Simulation summary

At the HSE12s level, a film with its surfaces parallel to the (100) planes of SrRhZn (thickness t ≈ 9 Å (ordered-cell indices), Ru substitution at the outermost Rh sites) shows a density of states N(E) averaged over approximately EF ± 0.2 eV of 0.431 states/eV per atom, a spin polarization P close to the Fermi level of 20.62 % and a max. atomic spin moment ms of 1.567 μB.